formula, symmetry, functional, remark, result
orthorhombic Mo4AlSi3Ge4, #44, PET-MAD-S 1.6 (machine-learned potential), -, polycrystalline shear modulus in the Voigt-Reuss-Hill approximation 151.0 GPa; VRH-averaged elastic modulus E 351.0 GPa; highest phonon frequency at q = 0 for the cell used in the calculation 364.2 cm-1; ΔH_mix relative to MoAlGe (I4mm) and MoSiGe (I4mm) -12.43 meV atom⁻¹; VRH Poisson's ratio 0.162; polycrystalline longitudinal elastic wave velocity vl 7.013 km/s
hexagonal Y-Ni-Cu-Al compound Y3NiCu2Al3, #189, PET-OMat-S (machine-learned potential), -, polycrystalline shear modulus in the Voigt-Reuss-Hill approximation 30.55 GPa; VRH-averaged elastic modulus E 81.49 GPa; C11 126.1 GPa; C12 45.18 GPa; C13 76.54 GPa; C33 87.73 GPa
tetragonal Yb4H4BrCl3, #107, DFT-HSE06, -, polycrystalline shear modulus in the Voigt-Reuss-Hill approximation 13.93 GPa; VRH-averaged elastic modulus E 33.02 GPa; ΔH_mix relative to YbHCl (P4/nmm) and YbHBr (P4/nmm) 6.462 meV atom⁻¹; VRH Poisson's ratio 0.186; polycrystalline longitudinal elastic wave velocity vl 2.354 km/s; transverse wave speed cT in a polycrystalline solid 1.462 km/s
monoclinic La3NOS2, #12, DFT-PBEsol, -, polycrystalline shear modulus in the Voigt-Reuss-Hill approximation 35.74 GPa; VRH-averaged elastic modulus E 91.01 GPa; VRH Poisson's ratio 0.273; polycrystalline longitudinal elastic wave velocity vl 4.588 km/s; transverse wave speed cT in a polycrystalline solid 2.563 km/s
tetragonal gold indium antimonide (Au2In3Sb), #115, PET-MAD-S 1.6 (machine-learned potential), -, polycrystalline shear modulus in the Voigt-Reuss-Hill approximation 7.99 GPa; VRH-averaged elastic modulus E 23.00 GPa; C11 72.31 GPa; C12 63.34 GPa; C13 53.55 GPa; C33 81.78 GPa
orthorhombic Ca2Mg2SiGe, #74, SevenNet-0 (machine-learned potential), -, polycrystalline shear modulus in the Voigt-Reuss-Hill approximation 18.68 GPa; VRH-averaged elastic modulus E 49.86 GPa; highest phonon frequency at q = 0 for the cell used in the calculation 259.8 cm-1; ΔH_mix relative to CaMgGe (P4/nmm) and CaMgSi (P4/nmm) 1.004 meV atom⁻¹; VRH Poisson's ratio 0.334; polycrystalline longitudinal elastic wave velocity vl 5.283 km/s
tetragonal CsRbNbCl4Br2, #119, PET-OMat-S (machine-learned potential), -, polycrystalline shear modulus in the Voigt-Reuss-Hill approximation 3.14 GPa; VRH-averaged elastic modulus E 8.42 GPa; highest phonon frequency at q = 0 for the cell used in the calculation 298.9 cm-1; ΔH_mix relative to Rb2NbCl4Br2 (I4/mmm) and Cs2NbCl4Br2 (I4/mmm) 1.751 meV atom⁻¹; VRH Poisson's ratio 0.340; polycrystalline longitudinal elastic wave velocity vl 1.977 km/s
Rb6TeSF2, Fm-3m, B3PW91, -, polycrystalline shear modulus in the Voigt-Reuss-Hill approximation 11.84 GPa; VRH-averaged elastic modulus E 29.65 GPa; VRH Poisson's ratio 0.252; polycrystalline longitudinal elastic wave velocity vl 3.156 km/s; transverse wave speed cT in a polycrystalline solid 1.817 km/s; elastic Debye temperature θD 187.5 K
NaLiRaSnSe4, I-4, PET-MAD-S 1.6 (machine-learned potential), -, polycrystalline shear modulus in the Voigt-Reuss-Hill approximation 13.84 GPa; VRH-averaged elastic modulus E 35.90 GPa; highest phonon frequency at q = 0 for the cell used in the calculation 305.6 cm-1; ΔH_mix relative to Li2RaSnSe4 (I-42m) and Na2RaSnSe4 (I-42m) -8.523 meV atom⁻¹; VRH Poisson's ratio 0.297; polycrystalline longitudinal elastic wave velocity vl 3.162 km/s
PdNi5, P-3m1, EAM (force field), -, polycrystalline shear modulus in the Voigt-Reuss-Hill approximation 67.69 GPa; VRH-averaged elastic modulus E 178.7 GPa; C11 281.7 GPa; C12 121.3 GPa; C13 98.93 GPa; C33 288.4 GPa
tetragonal Ca2HFBr2, #115, optB88-vdW, -, polycrystalline shear modulus in the Voigt-Reuss-Hill approximation 20.41 GPa; VRH-averaged elastic modulus E 49.99 GPa; C11 90.13 GPa; C12 18.94 GPa; C13 22.82 GPa; C33 23.56 GPa
tetragonal titanium gallium carbide (Ti3GaC), #127, PET-OMAD-S (machine-learned potential), doubtful, polycrystalline shear modulus in the Voigt-Reuss-Hill approximation 80.66 GPa; VRH-averaged elastic modulus E 204.7 GPa; C11 250.1 GPa; C12 125.5 GPa; C13 68.14 GPa; C33 306.4 GPa
Ag5Cu4, P-3m1, SevenNet-0 (machine-learned potential), -, polycrystalline shear modulus in the Voigt-Reuss-Hill approximation 25.71 GPa; VRH-averaged elastic modulus E 71.25 GPa; C11 159.7 GPa; C12 96.67 GPa; C13 73.57 GPa; C33 136.3 GPa
monoclinic MgCd4SeTe4, #8, PET-OMat-S+D3(BJ) (machine-learned potential), -, polycrystalline shear modulus in the Voigt-Reuss-Hill approximation 12.28 GPa; VRH-averaged elastic modulus E 33.50 GPa; VRH Poisson's ratio 0.364
triclinic Ir-Rh-Ni-Pt compound Ir2Rh3NiPt, #2, PET-OMat-S (machine-learned potential), -, polycrystalline shear modulus in the Voigt-Reuss-Hill approximation 134.6 GPa; VRH-averaged elastic modulus E 344.6 GPa; highest phonon frequency at q = 0 for the cell used in the calculation 231.8 cm-1; ΔH_mix relative to Ir2Rh3Pt2 (C2/m) and Ir2Rh3Ni2 (C2/m) 0.111 meV atom⁻¹; VRH Poisson's ratio 0.280; polycrystalline longitudinal elastic wave velocity vl 5.238 km/s
tetragonal Ta-Nb-Cr compound Ta3NbCr8, #115, PET-OMat-S (machine-learned potential), -, polycrystalline shear modulus in the Voigt-Reuss-Hill approximation 70.89 GPa; VRH-averaged elastic modulus E 193.2 GPa; highest phonon frequency at q = 0 for the cell used in the calculation 400.8 cm-1; ΔH_mix relative to TaCr2 (Fd-3m) and NbCr2 (Fd-3m) -0.858 meV atom⁻¹; VRH Poisson's ratio 0.363; polycrystalline longitudinal elastic wave velocity vl 5.602 km/s
monoclinic BaSrCuSi2O7, #4, MACE-MPA-0 (machine-learned potential), -, polycrystalline shear modulus in the Voigt-Reuss-Hill approximation 37.28 GPa; VRH-averaged elastic modulus E 97.03 GPa; highest phonon frequency at q = 0 for the cell used in the calculation 937.6 cm-1; ΔH_mix relative to Ba2CuSi2O7 (P-421m) and Sr2CuSi2O7 (P-421m) -1.024 meV atom⁻¹; VRH Poisson's ratio 0.301; polycrystalline longitudinal elastic wave velocity vl 5.595 km/s
orthorhombic Hf-V-Zn compound Hf6VZn5, #65, SevenNet-0 (machine-learned potential), -, polycrystalline shear modulus in the Voigt-Reuss-Hill approximation 13.68 GPa; VRH-averaged elastic modulus E 39.57 GPa; VRH Poisson's ratio 0.446; polycrystalline longitudinal elastic wave velocity vl 3.545 km/s; transverse wave speed cT in a polycrystalline solid 1.106 km/s; elastic Debye temperature θD 143.3 K
monoclinic HgZn4Se3STe, #6, Stillinger-Weber (force field), -, polycrystalline shear modulus in the Voigt-Reuss-Hill approximation 26.22 GPa; VRH-averaged elastic modulus E 70.31 GPa; highest phonon frequency at q = 0 for the cell used in the calculation 419.5 cm-1; ΔH_mix relative to HgZn4Se4Te (R3m) and HgZn4S4Te (R3m) 5.730 meV atom⁻¹; VRH Poisson's ratio 0.341; polycrystalline longitudinal elastic wave velocity vl 4.287 km/s
monoclinic RbKScSbTe4, #10, DFT-r2SCAN, -, polycrystalline shear modulus in the Voigt-Reuss-Hill approximation 18.76 GPa; VRH-averaged elastic modulus E 46.75 GPa; ΔH_mix relative to K2ScSbTe4 (P2/m) and Rb2ScSbTe4 (P2/m) 5.522 meV atom⁻¹; VRH Poisson's ratio 0.246; polycrystalline longitudinal elastic wave velocity vl 3.438 km/s; transverse wave speed cT in a polycrystalline solid 1.996 km/s
orthorhombic Ir-Ni-Pd compound IrNi3Pd2, #38, PET-OMat-S (machine-learned potential), -, polycrystalline shear modulus in the Voigt-Reuss-Hill approximation 60.49 GPa; VRH-averaged elastic modulus E 164.8 GPa; highest phonon frequency at q = 0 for the cell used in the calculation 240.9 cm-1; ΔH_mix relative to IrNi5 (Amm2) and IrPd5 (Amm2) 57.19 meV atom⁻¹; VRH Poisson's ratio 0.362; polycrystalline longitudinal elastic wave velocity vl 4.787 km/s
tetragonal Rb4NaAgLi2Te4, #121, PET-MAD-S 1.6 (machine-learned potential), -, polycrystalline shear modulus in the Voigt-Reuss-Hill approximation 10.82 GPa; VRH-averaged elastic modulus E 27.61 GPa; highest phonon frequency at q = 0 for the cell used in the calculation 261.0 cm-1; ΔH_mix relative to Rb2NaLiTe2 (P-4m2) and Rb2AgLiTe2 (P-4m2) 3.424 meV atom⁻¹; VRH Poisson's ratio 0.276; polycrystalline longitudinal elastic wave velocity vl 2.918 km/s
Mo2Co3NiSi6, Pm, MACE-MPA-0 (machine-learned potential), -, polycrystalline shear modulus in the Voigt-Reuss-Hill approximation 67.72 GPa; VRH-averaged elastic modulus E 181.1 GPa; highest phonon frequency at q = 0 for the cell used in the calculation 353.1 cm-1; ΔH_mix relative to MoNi2Si3 (R3m) and MoCo2Si3 (R3m) -14.47 meV atom⁻¹; VRH Poisson's ratio 0.337; polycrystalline longitudinal elastic wave velocity vl 6.794 km/s
InAl2C, P63/mmc, PET-OMAD-S (machine-learned potential), -, polycrystalline shear modulus in the Voigt-Reuss-Hill approximation 37.30 GPa; VRH-averaged elastic modulus E 100.0 GPa; C11 230.9 GPa; C12 91.74 GPa; C13 14.79 GPa; C33 245.9 GPa
tetragonal Sc-Ir-Pd compound Sc5Ir4Pd, #123, PET-OMAD-S (machine-learned potential), -, polycrystalline shear modulus in the Voigt-Reuss-Hill approximation 57.80 GPa; VRH-averaged elastic modulus E 153.7 GPa; C11 217.0 GPa; C12 105.4 GPa; C13 130.4 GPa; C33 184.8 GPa
orthorhombic hafnium zirconium aluminum carbide (Hf5ZrAl2C2), #38, PET-OMat-S (machine-learned potential), -, polycrystalline shear modulus in the Voigt-Reuss-Hill approximation 84.46 GPa; VRH-averaged elastic modulus E 210.0 GPa; highest phonon frequency at q = 0 for the cell used in the calculation 570.9 cm-1; ΔH_mix relative to Zr3AlC (Cmcm) and Hf3AlC (Cmcm) -0.689 meV atom⁻¹; VRH Poisson's ratio 0.243; polycrystalline longitudinal elastic wave velocity vl 4.971 km/s
orthorhombic Mg-Y-Pd compound Mg2YPd, #63, PET-OMat-S (machine-learned potential), -, polycrystalline shear modulus in the Voigt-Reuss-Hill approximation 22.75 GPa; VRH-averaged elastic modulus E 60.41 GPa; VRH Poisson's ratio 0.328; polycrystalline longitudinal elastic wave velocity vl 4.414 km/s; transverse wave speed cT in a polycrystalline solid 2.235 km/s; elastic Debye temperature θD 265.3 K
Mn2ZnC, R-3m, PET-OMat-S (machine-learned potential), -, polycrystalline shear modulus in the Voigt-Reuss-Hill approximation 69.94 GPa; VRH-averaged elastic modulus E 181.8 GPa; C11 265.7 GPa; C12 91.12 GPa; C13 103.1 GPa; C33 236.0 GPa
orthorhombic Ta-W-Mo compound Ta3WMo2, #65, EAM (force field), -, polycrystalline shear modulus in the Voigt-Reuss-Hill approximation 95.80 GPa; VRH-averaged elastic modulus E 252.7 GPa; VRH Poisson's ratio 0.319; polycrystalline longitudinal elastic wave velocity vl 4.869 km/s; transverse wave speed cT in a polycrystalline solid 2.510 km/s; elastic Debye temperature θD 327.2 K
monoclinic Co-Ru-Ag-Cu compound CoRuAg3Cu3, #10, MACE-MPA-0 (machine-learned potential), -, polycrystalline shear modulus in the Voigt-Reuss-Hill approximation 45.04 GPa; VRH-averaged elastic modulus E 120.9 GPa; highest phonon frequency at q = 0 for the cell used in the calculation 237.4 cm-1; ΔH_mix relative to Co2Ag3Cu3 (R-3m) and Ru2Ag3Cu3 (R-3m) 4.656 meV atom⁻¹; VRH Poisson's ratio 0.342; polycrystalline longitudinal elastic wave velocity vl 4.410 km/s
cubic Mn-Rh-Co-Zn compound MnRhCoZn, #216, PET-OMat-S (machine-learned potential), -, polycrystalline shear modulus in the Voigt-Reuss-Hill approximation 49.45 GPa; VRH-averaged elastic modulus E 131.8 GPa; C11 150.6 GPa; C12 121.5 GPa; C44 104.9 GPa; VRH Poisson's ratio 0.333
GaAlSeS, P-3m1, MACE-MPA-0+D3(BJ) (machine-learned potential), -, polycrystalline shear modulus in the Voigt-Reuss-Hill approximation 21.01 GPa; VRH-averaged elastic modulus E 52.95 GPa; C11 103.6 GPa; C12 34.77 GPa; C13 15.51 GPa; C33 38.65 GPa